Calculated properties

Calculations on PON [Cc] with r²SCAN shifted to the HSE06 gap yield a long-wavelength refractive index of 1.79, an optical permittivity ε_opt of 3.21, a refractive index at 589 nm of 1.81, a zero-frequency electronic birefringence Δn(0) of 0.104, a 589 nm birefringence of 0.112 and a Vd of 57.
Calculations on Cs3Ge2Br9 [P3m1] with r²SCAN+rVV10 shifted to the HSE06 gap yield a long-wavelength refractive index of 2.24, an optical permittivity ε_opt of 5.02, a refractive index at 589 nm of 1.47, a zero-frequency electronic birefringence Δn(0) of 0.011, a 589 nm birefringence of 0.258 and a photon energy hν at the 1 per micron onset of direct absorption of 1.50 eV.
Calculations on C14H18Br2I2N2 [P-1] with r²SCAN+rVV10 shifted to the HSE06 gap yield a long-wavelength refractive index of 1.90, an optical permittivity ε_opt of 3.60, a refractive index at 589 nm of 1.97, a zero-frequency electronic birefringence Δn(0) of 0.605, a 589 nm birefringence of 0.717 and a Vd of 16.
With r²SCAN+rVV10 shifted to the HSE06 gap, we obtain for KPb2LaSe4 [P2/m] a long-wavelength refractive index of 2.86, an optical permittivity ε_opt of 8.20, a refractive index at 589 nm of 3.25, a zero-frequency electronic birefringence Δn(0) of 0.133, a 589 nm birefringence of 0.213 and a photon energy hν at the 1 per micron onset of direct absorption of 2.34 eV.
With r²SCAN shifted to the HSE06 gap, we obtain for Y2S3O12 [R-3c] a long-wavelength refractive index of 1.52, an optical permittivity ε_opt of 2.32, a refractive index at 589 nm of 1.53, a zero-frequency electronic birefringence Δn(0) of 0.003, a 589 nm birefringence of 0.004 and a Vd of 66.
Calculations on AuPaP2O8 [C2/m] with r²SCAN shifted to the HSE06 gap yield a long-wavelength refractive index of 1.71, an optical permittivity ε_opt of 2.93, a refractive index at 589 nm of 1.75, a zero-frequency electronic birefringence Δn(0) of 0.038, a 589 nm birefringence of 0.050 and a Vd of 20.
Calculations on BiSr4SbO [I4mm] with r²SCAN+rVV10 shifted to the HSE06 gap yield a long-wavelength refractive index of 2.76, an optical permittivity ε_opt of 7.63, a refractive index at 589 nm of 3.30, a zero-frequency electronic birefringence Δn(0) of 0.074, a 589 nm birefringence of 0.120 and a photon energy hν at the 1 per micron onset of direct absorption of 1.66 eV.
Calculations on TlIF4 [C2/c] with r²SCAN shifted to the HSE06 gap yield a long-wavelength refractive index of 1.73, an optical permittivity ε_opt of 2.99, a refractive index at 589 nm of 1.77, a zero-frequency electronic birefringence Δn(0) of 0.152, a 589 nm birefringence of 0.165 and a Vd of 26.
With r²SCAN shifted to the HSE06 gap, we obtain for half-Heusler PtHoSb (remark: 4f levels left out) a long-wavelength refractive index of 4.01, an optical permittivity ε_opt of 16.1, a refractive index at 589 nm of 4.77, a photon energy hν at the 1 per micron onset of direct absorption of 0.79 eV, a computed absorption onset relative to the band gap of 0.06 eV and a photon energy hν at the 10 per micron onset of direct absorption of 1.56 eV.
With r²SCAN shifted to the HSE06 gap, we obtain for PdCaSrO3 [Imm2] a long-wavelength refractive index of 2.17, an optical permittivity ε_opt of 4.73, a refractive index at 589 nm of 2.28, a zero-frequency electronic birefringence Δn(0) of 0.226, a 589 nm birefringence of 0.304 and a photon energy hν at the 1 per micron onset of direct absorption of 2.95 eV.
Calculations on Th2CeO6 [P-3m1] with r²SCAN shifted to the HSE06 gap yield a long-wavelength refractive index of 2.16, an optical permittivity ε_opt of 4.68, a refractive index at 589 nm of 2.24, a zero-frequency electronic birefringence Δn(0) of 0.007, a 589 nm birefringence of 0.014 and a Vd of 20.
With r²SCAN+rVV10 shifted to the HSE06 gap, we obtain for C16H18N4O4 [P-1] a long-wavelength refractive index of 1.77, an optical permittivity ε_opt of 3.13, a refractive index at 589 nm of 1.83, a zero-frequency electronic birefringence Δn(0) of 0.545, a 589 nm birefringence of 0.667 and a photon energy hν at the 1 per micron onset of direct absorption of 3.47 eV.
Calculations on V2CaO6 [C2/m] with r²SCAN shifted to the HSE06 gap yield a long-wavelength refractive index of 2.19, an optical permittivity ε_opt of 4.79, a refractive index at 589 nm of 2.28, a zero-frequency electronic birefringence Δn(0) of 0.210, a 589 nm birefringence of 0.242 and a Vd of 18.
Calculations on AgBiS2 [R-3m] with r²SCAN shifted to the HSE06 gap+SOC yield a long-wavelength refractive index of 4.09, an optical permittivity ε_opt of 16.7, a refractive index at 589 nm of 5.10, a zero-frequency electronic birefringence Δn(0) of 0.264, a 589 nm birefringence of 0.327 and a photon energy hν at the 1 per micron onset of direct absorption of 1.38 eV.
Calculations on AgK3H4 [Imm2] with r²SCAN shifted to the HSE06 gap yield a long-wavelength refractive index of 1.86, an optical permittivity ε_opt of 3.45, a refractive index at 589 nm of 1.97, a zero-frequency electronic birefringence Δn(0) of 0.051, a 589 nm birefringence of 0.086 and a Vd of 9.5.
Calculations on ZrAgNaS3 [P2_1/m] with r²SCAN shifted to the HSE06 gap yield a long-wavelength refractive index of 2.50, an optical permittivity ε_opt of 6.25, a refractive index at 589 nm of 2.75, a zero-frequency electronic birefringence Δn(0) of 0.260, a 589 nm birefringence of 0.359 and a photon energy hν at the 1 per micron onset of direct absorption of 2.42 eV.
Calculations on Rh2SeSBr2 [Cm] with r²SCAN+rVV10 shifted to the HSE06 gap yield a long-wavelength refractive index of 3.03, an optical permittivity ε_opt of 9.15, a refractive index at 589 nm of 3.72, a zero-frequency electronic birefringence Δn(0) of 0.504, a 589 nm birefringence of 0.556 and a photon energy hν at the 1 per micron onset of direct absorption of 2.04 eV.
With r²SCAN shifted to the HSE06 gap, we obtain for TiCuBi2O6 [P2_1/c] a long-wavelength refractive index of 2.49, an optical permittivity ε_opt of 6.19, a refractive index at 589 nm of 2.61, a zero-frequency electronic birefringence Δn(0) of 0.113, a 589 nm birefringence of 0.153 and a Vd of 14.
Calculations on Na3CsI4 [Cmmm] with r²SCAN+rVV10 shifted to the HSE06 gap yield a long-wavelength refractive index of 1.81, an optical permittivity ε_opt of 3.28, a refractive index at 589 nm of 1.86, a zero-frequency electronic birefringence Δn(0) of 0.011, a 589 nm birefringence of 0.012 and a Vd of 24.
As measured, Ni(NO3)2·6H2O (P-1) has a refractive index of 1.555 (single crystal, at 589 nm, middle principal value). Calculations on Ni(NO3)2·6H2O [P-1] with r²SCAN+U+rVV10 shifted to the HSE06 gap yield a long-wavelength refractive index of 1.58, an optical permittivity ε_opt of 2.48, a refractive index at 589 nm of 1.59, a zero-frequency electronic birefringence Δn(0) of 0.198, a 589 nm birefringence of 0.211 and a Vd of 50.
Calculations on B2F4 [P2_1/c] with r²SCAN+rVV10 shifted to the HSE06 gap yield a long-wavelength refractive index of 1.41, an optical permittivity ε_opt of 1.99, a refractive index at 589 nm of 1.42, a zero-frequency electronic birefringence Δn(0) of 0.047, a 589 nm birefringence of 0.048 and a Vd of 77.
With r²SCAN shifted to the HSE06 gap, we obtain for Zr2AmAcO7 [Imma] a long-wavelength refractive index of 1.99, an optical permittivity ε_opt of 3.94, a refractive index at 589 nm of 2.02, a zero-frequency electronic birefringence Δn(0) of 0.052, a 589 nm birefringence of 0.069 and a Vd of 35.
Calculations on MnSrBr4 [Cccm] with r²SCAN+U+rVV10 shifted to the HSE06 gap yield a long-wavelength refractive index of 1.76, an optical permittivity ε_opt of 3.11, a refractive index at 589 nm of 1.80, a zero-frequency electronic birefringence Δn(0) of 0.011, a 589 nm birefringence of 0.013 and a Vd of 32.
Calculations on YLaLi2Te4 [P2/m] with r²SCAN+rVV10 shifted to the HSE06 gap yield a long-wavelength refractive index of 2.75, an optical permittivity ε_opt of 7.58, a refractive index at 589 nm of 3.17, a zero-frequency electronic birefringence Δn(0) of 0.101, a 589 nm birefringence of 0.183 and a photon energy hν at the 1 per micron onset of direct absorption of 2.56 eV.
With r²SCAN+rVV10 shifted to the HSE06 gap, we obtain for PtO2 [R-3m] a long-wavelength refractive index of 2.64, an optical permittivity ε_opt of 6.95, a refractive index at 589 nm of 2.78, a zero-frequency electronic birefringence Δn(0) of 0.631, a 589 nm birefringence of 0.716 and a Vd of 15.
With r²SCAN shifted to the HSE06 gap, we obtain for AcCd2KF8 [I-4m2] a long-wavelength refractive index of 1.54, an optical permittivity ε_opt of 2.37, a refractive index at 589 nm of 1.55, a zero-frequency electronic birefringence Δn(0) of 0.004, a 589 nm birefringence of 0.004 and a Vd of 79.
With r²SCAN shifted to the HSE06 gap, we obtain for SnTiBa2O6 [Fm-3m] a long-wavelength refractive index of 2.11, an optical permittivity ε_opt of 4.47, a refractive index at 589 nm of 2.17, a Vd of 27, a photon energy hν at the 1 per micron onset of direct absorption of 4.59 eV and a computed absorption onset relative to the band gap of 0.11 eV.
Calculations on K2N3I [P4/mbm] with r²SCAN shifted to the HSE06 gap yield a long-wavelength refractive index of 1.77, an optical permittivity ε_opt of 3.13, a refractive index at 589 nm of 1.81, a zero-frequency electronic birefringence Δn(0) of 0.209, a 589 nm birefringence of 0.233 and a Vd of 27.
With r²SCAN shifted to the HSE06 gap, we obtain for PtCaO3 [Pnma] a long-wavelength refractive index of 2.78, an optical permittivity ε_opt of 7.72, a refractive index at 589 nm of 3.14, a zero-frequency electronic birefringence Δn(0) of 0.138, a 589 nm birefringence of 0.225 and a photon energy hν at the 1 per micron onset of direct absorption of 2.37 eV.
Calculations on SnBaF6 [Cmme] with r²SCAN shifted to the HSE06 gap yield a long-wavelength refractive index of 1.52, an optical permittivity ε_opt of 2.32, a refractive index at 589 nm of 1.53, a zero-frequency electronic birefringence Δn(0) of 0.012, a 589 nm birefringence of 0.012 and a Vd of 80.
With r²SCAN+rVV10 shifted to the HSE06 gap, we obtain for ZnFr4P2 [R-3m] a long-wavelength refractive index of 2.36, an optical permittivity ε_opt of 5.58, a refractive index at 589 nm of 2.96, a zero-frequency electronic birefringence Δn(0) of 0.192, a 589 nm birefringence of 0.131 and a photon energy hν at the 1 per micron onset of direct absorption of 2.12 eV.
With r²SCAN shifted to the HSE06 gap, we obtain for PbKBrF2 [Cmcm] a long-wavelength refractive index of 1.81, an optical permittivity ε_opt of 3.26, a refractive index at 589 nm of 1.85, a zero-frequency electronic birefringence Δn(0) of 0.032, a 589 nm birefringence of 0.038 and a Vd of 27.